Simulation summary

monoclinic Cr2Sr3O8 (No. 5), (100) surface, 8.6 Å slab by hybrid DFT (HSE06) → ionization energy 4.87 eV